Simulation summary

At the HSE06-D3(BJ)//r2SCAN+rVV10 with a ωB97M-V cluster correction level, the etch step (*O)3SiH + HF(g) + NH3(g) → (*O)2SiHF + *OH + NH3(g) (HF breaking the Si-O back bond, with NH3 as the proton's relay) on α-cristobalite SiO2(101) with 4.9 Si-H per nm² (1.63 nm² slab model) (remark: r2SCAN+rVV10 missed its lab check on barriers; a better way to the gas may need less; a higher saddle may lie on the way; the saddle covers only a later part of the step) shows a largest forward energy span between any two states of the reaction profile, including desorption of 0.96 eV.